Formula, Symmetry, System, Theory, Remark, Result
InGaZnO4, P2/m, "O–W defect pair (O_i–W_In), Ga and Zn ordered in rows, charge +3, on the In site with 6 O at 2.17 to 2.23 Å and the O site with 1 Ga at 1.94 Å and 3 In at 2.21 to 2.23 Å, atom: O with 1 O at 1.44 Å and 1 W at 2.01 Å, part of the defect", PBEsol ΔSCF on r2SCAN geometries, such values missed their lab check, O 1s BE shift referenced to the mean over O sites in the pristine host 2.76 eV
Hf(OiPr)4 adsorbed on amorphous SiO2 with 4.1 OH per nm², -, "coverage 0.34 per nm², reacted: split into HfC9H21O3 (on O) and C3H7O (on Si), 1 Hf-O bond opened", ωB97M-V//r2SCAN+rVV10, "the same calculation in r2SCAN+rVV10 missed its lab check; one small patch, and a learned potential made the glass; counts from the monomer, though the vapour can be largely dimers; the surface is metastable, as it has a lower form; other products may be lower", E_ads for reactive adsorption from the gas phase (negative if exothermic) -2.06 eV